Q: What does HSE06 give for a Si_3≡C• defect near the interface of SiO2 on the polar faces of 4H-SiC (0.8 Å into the 4H-SiC from interface 2, the C face, (000-1), of 4H-SiC against SiO2, total charge 0, reaction: C• + H2O → C-OH + H) (remark: one path at one site in one model; not checked against measurements)?
A: The barrier for the forward reaction is 2.43 eV, the reverse activation energy is 0.87 eV and the energy of reaction (final minus initial state) is 1.56 eV.

Q: What does HSE06 give for a Si dangling bond (backed by two Si and one O) near the interface of SiO2 on Si(001) (1.2 Å into the Si from interface 1, total charge 0, reaction: Si-H → H in one of that atom's back bonds) (remark: one path at one site in one model; this method missed its lab check)?
A: The barrier for the forward reaction is 2.09 eV, the reverse activation energy is 0.12 eV and the energy of reaction (final minus initial state) is 1.97 eV.

Task: estimate the LC-ωPBE result for a near-interface Ge dangling bond backed by three O, GeO2 on Ge(001) (3.7 Å into the amorphous GeO2 from interface 2, total charge 0, reaction: Ge• + HCl → Ge-Cl + H) (remark: one path at one site in one model; the released atom ends up bonded, not free; an end point may not be fully relaxed; more than one step, with one saddle converged; the path dips below its start; not checked against measurements).
Answer: barrier for the forward reaction 1.49 eV

Task: estimate the r2SCAN result for oxygen vacancy near the a-HfO2/a-In3GaZn2O8 interface (6.0 Å into the amorphous HfO2 from interface 2, total charge +1, reaction: H in the O vacancy → the vacancy + H on a nearby anion) (remark: one path at one site in one model; may include a change elsewhere in the stack; a lower spin state wasn't relaxed; not checked against measurements).
Answer: barrier for the forward reaction 2.85 eV

Task: estimate the HSE06 result for an O vacancy near where Al2O3 meets the cation-terminated (001) face of In0.5Ga0.5As (2.0 Å into the amorphous Al2O3 from interface 1, the upper cation-terminated (001) face of In0.5Ga0.5As against Al2O3, total charge +1, reaction: H in the O vacancy → the vacancy + H on a nearby anion) (remark: one path at one site in one model; the reactants have a lower arrangement; not checked against measurements).
Answer: barrier for the forward reaction 0.65 eV

Q: What does r2SCAN give for a regular O atom near the interface of amorphous Al2O3 on amorphous InGa3Zn2O8 (1.9 Å into the amorphous Al2O3 from interface 1, total charge +1, reaction: O-H → H on another O, sought towards the channel's middle) (remark: one path at one site in one model; may include a change elsewhere in the stack; not checked against measurements)?
A: The barrier for the forward reaction is 0.99 eV, the reverse activation energy is 0.70 eV and the energy of reaction (final minus initial state) is 0.30 eV.

Task: estimate the r2SCAN result for an O vacancy near the interfaces of HfO2 over SiO2 on Si(001) (0.1 Å into the amorphous HfO2 from interface 2, the first interface of SiO2 with HfO2, total charge 0, reaction: the O vacancy + H2 → 2 H on its cations) (remark: one path at one site in one model; not checked against measurements).
Answer: barrier for the forward reaction 0.16 eV, reverse activation energy 1.88 eV and energy of reaction (final minus initial state) -1.72 eV

Q: What does HSE06 give for a regular Si-N bond near the interface of Si3N4 on Si(001) (0.5 Å into the Si from interface 1, total charge 0, reaction: Si-N + H2 → Si-H + H-N) (remark: one path at one site in one model; not checked against measurements)?
A: The barrier for the forward reaction is 1.45 eV, the reverse activation energy is 1.62 eV and the energy of reaction (final minus initial state) is -0.17 eV.

Task: estimate the HSE06 result for a Si dangling bond (backed by two Si and one Ge, a model of the Pb1 centre) near the interface of SiO2 on Si0.75Ge0.25(001) strained to Si (1.0 Å into the Si0.75Ge0.25 from interface 1, total charge 0, reaction: Si• + H2 → Si-H + H) (remark: one path at one site in one model; this method missed its lab check).
Answer: barrier for the forward reaction 1.22 eV, reverse activation energy 0.16 eV and energy of reaction (final minus initial state) 1.06 eV

Task: estimate the HSE06 result for an O vacancy near the interface of amorphous Al2O3 on amorphous InGaZn4O7 (6.7 Å into the amorphous InGaZn4O7 from interface 2, total charge +1, reaction: H in the O vacancy → the vacancy + H on a nearby anion) (remark: one path at one site in one model; not checked against measurements).
Answer: barrier for the forward reaction 1.44 eV

Task: estimate the r2SCAN result for regular O atom near the a-Al2O3/a-InGaZnO4 interface (2.0 Å into the amorphous Al2O3 from interface 1, total charge +1, reaction: O-H → H on another O, sought towards the channel's middle) (remark: one path at one site in one model; not checked against measurements).
Answer: barrier for the forward reaction 0.09 eV, reverse activation energy 0.40 eV and energy of reaction (final minus initial state) -0.30 eV

Task: estimate the HSE06 result for a Si dangling bond (backed by two O and one Ge) near the interface of SiO2 on Ge(001) (1.1 Å into the amorphous SiO2 from interface 2, total charge +1, reaction: Si-H + H in a bond of the channel → bare Si + H2) (remark: one path at one site in one model; the bonds that change differ from those named; more than one step, with one saddle converged; this method missed its lab check).
Answer: barrier for the forward reaction 1.91 eV and reverse activation energy 2.33 eV